Simulation summary

| formula | space group | case | theory | remark | E<sub>form</sub> [eV] |
|---|---|---|---|---|---|
| triclinic CsSnGaF<sub>6</sub> | P1 | H<sub>i</sub><sup>×</sup>, 27-atom cell, from the pure elements | SCAN+rVV10 | doubtful: it includes the strain energy of another functional's geometry | 1.6 |
| orthorhombic SrMg<sub>5</sub>In<sub>2</sub> | Immm | Mg<sub>In</sub><sup>×</sup>, 24-atom cell, from the pure elements | r²SCAN+D3(BJ) | doubtful: it includes the strain energy of another functional's geometry | 1.2 |
| cubic MnFe<sub>2</sub>Al | F-43m | V<sub>Fe</sub><sup>×</sup> (next to 4 Al and 4 Fe), 32-atom cell, from the pure elements | hybrid DFT (HSE06) | doubtful: it includes the strain energy of another functional's geometry | -0.9 |
| trigonal Nb<sub>4</sub>Mo<sub>5</sub> | P-3m1 | V<sub>Mo</sub><sup>×</sup> (next to 8 Nb), 36-atom cell, Nb-rich | hybrid DFT (HSE06) | doubtful: it includes the strain energy of another functional's geometry | 3.1 |